Simulation summary

With r2SCAN on r2SCAN+rVV10 geometries, we obtain for a surface Zn atom (bonded to 2 O and F, and to F of the adsorbate; 2.6 Å below the adsorbate-free surface's top heavy atom) beside intact adsorbed MoF6 on ZnO(10-10) (wurtzite), fluorinated, 11.9 F per square nanometre (coverage = 0.75/nm2) (remark: the surface is metastable, as it has a lower form; partly dissociated, with a bond stretched by over 18%; at best metastable, as a reacted form is lower; a bond of the surface opens) a ground-state Bader charge of Zn of 1.36 e and a Q_Bader of Zn (final state, incl. core-hole charge) of 1.96 e.